Simulation summary

## tetragonal MoCoGa [I4mm, tetragonal]
r2SCAN meta-GGA results
log moment slope with log volume: 3.56
hydrostatic bulk modulus: 189 GPa